First-principles data

Within PBE0-D3(BJ)//ωB97X-D3(BJ), the gas-phase dissociation C6H5Br → C6H4Br (SMILES Brc1[c]cccc1) + H (parent molecule: bromobenzene) (remark: not checked against measurements) is found to have an energy required to break the bond at T = 0 K of 4.71 eV.